Calculated properties

ordered K2Na0.5Li0.5BP2 [Cm]; HSE06 (remark: doubtful: it includes the strain energy of another functional's geometry); ΔE_mix vs. C2/m K2NaBP2 and C2/m K2LiBP2: 5.461 meV/atom